First-principles data

- zincite (ZnO), lithium on the zinc site complexed with the zinc vacancy (Li<sub>Zn</sub>–V<sub>Zn</sub>), charge -2, spin 1/2, about C1 symmetry, nucleus: Zn with 4 O at 1.93 to 1.98 Å, 1.97 Å from the atom with the most spin: PBEsol on HSE06 geometries quadrupole coupling constant of ⁶⁷Zn 4.92 MHz, net unpaired spin inside the atomic Voronoi polyhedron 0.019 electrons
- ZnGaInO<sub>4</sub> in P2/m, no. 10, hafnium on the indium site complexed with interstitial oxygen (Hf<sub>In</sub>–O<sub>i</sub>), Ga and Zn ordered in rows, charge 0, spin 1/2, on the In site with 6 O at a mean 2.19 Å, about Cs symmetry, nucleus: Zn with 6 O at 2.02 to 2.26 Å, 2.07 Å from the atom with the most spin: PBEsol on HSE06 geometries (remark: this charge is never the stable one) quadrupole coupling constant of ⁶⁷Zn 14.6 MHz, net unpaired spin inside the atomic Voronoi polyhedron 0.004 electrons